Q: What does GGA-PBEsol give for tetragonal Nb2Mo3WCr2N4 (I4mm, tetragonal)?
A: The crystal density is 9.738 g/cc, the mean nearest-neighbor separation is 2.077 Å, the unit-cell parameter a is 4.291 Å, the c lattice constant is 15.14 Å, the mean shortest distance from Mo to any other atom is 2.098 Å and the mean shortest distance from W to any other atom is 1.990 Å.

Task: estimate the r²SCAN result for RuPb8 (P-62m).
Answer: crystal density 11.35 g/cc, mean nearest-neighbor separation 3.106 Å, unit-cell parameter a 9.124 Å, c lattice constant 3.569 Å and mean shortest distance from Pb to any other atom 3.139 Å